Calculated properties

| Crystal | Symmetry | Method | Result |
|---|---|---|---|
| La<sub>8</sub>Bi<sub>3</sub>Te<sub>4</sub>Se | R-3m | r2SCAN+rVV10 | d<sub>NN</sub>(La–Se) 3.14 angstrom; d<sub>NN</sub>(La–Bi) 3.24 angstrom; d<sub>NN</sub>(La–Te) 3.24 angstrom |
| Ca<sub>2</sub>HoTaO<sub>6</sub> | P2<sub>1</sub>/c | r2SCAN meta-GGA | d<sub>NN</sub>(Ta–O) 1.98 angstrom; d<sub>NN</sub>(Ho–O) 2.22 angstrom; d<sub>NN</sub>(Ca–O) 2.32 angstrom |
| IrPdAs | P4/nmm | r2SCAN meta-GGA | d<sub>NN</sub>(Pd–As) 2.39 angstrom; d<sub>NN</sub>(Ir–As) 2.47 angstrom |
| Na4CdTeO6 | C2 | r2SCAN meta-GGA | d<sub>NN</sub>(Te–O) 1.95 angstrom; d<sub>NN</sub>(Cd–O) 2.30 angstrom; d<sub>NN</sub>(Na–O) 2.31 angstrom |
| Cs<sub>2</sub>NiMoSe<sub>4</sub> | Fddd | r2SCAN+rVV10 | d<sub>NN</sub>(Ni–Se) 2.34 angstrom; d<sub>NN</sub>(Mo–Se) 2.36 angstrom; d<sub>NN</sub>(Cs–Se) 3.60 angstrom |
| SrMgPd | P4/nmm | r2SCAN meta-GGA | d<sub>NN</sub>(Mg–Pd) 2.75 angstrom; d<sub>NN</sub>(Sr–Pd) 3.29 angstrom |
| YAlGe | P-6m2 | r2SCAN meta-GGA | d<sub>NN</sub>(Al–Ge) 2.43 angstrom; d<sub>NN</sub>(Y–Al) 3.16 angstrom |
| KIn<sub>2</sub>PuBr<sub>6</sub> | R3 | r2SCAN+rVV10 | d<sub>NN</sub>(Pu–Br) 2.86 angstrom; d<sub>NN</sub>(K–Br) 3.16 angstrom; d<sub>NN</sub>(In–Br) 3.21 angstrom |
| AcZnIO<sub>6</sub> | P312 | r2SCAN meta-GGA | d<sub>NN</sub>(I–O) 1.88 angstrom; d<sub>NN</sub>(Zn–O) 2.10 angstrom; d<sub>NN</sub>(Ac–O) 2.53 angstrom |
| CsCl-type CaPd | Pm-3m | r2SCAN meta-GGA | d<sub>NN</sub>(Ca–Pd) 3.03 angstrom |
| AuGe<sub>13</sub>Si<sub>17</sub>P | P1 | r2SCAN meta-GGA | d<sub>NN</sub>(Si–P) 2.30 angstrom; Si–Si nearest-neighbor distance 2.32 angstrom; d<sub>NN</sub>(Ge–P) 2.35 angstrom; d<sub>NN</sub>(Ge–Si) 2.35 angstrom; d<sub>NN</sub>(Au–Si) 2.38 angstrom |
| LaMgZn<sub>2</sub>Ga<sub>2</sub> | P-3m1 | r2SCAN meta-GGA | d<sub>NN</sub>(Zn–Ga) 2.52 angstrom; d<sub>NN</sub>(Mg–Zn) 2.90 angstrom; d<sub>NN</sub>(La–Ga) 3.21 angstrom |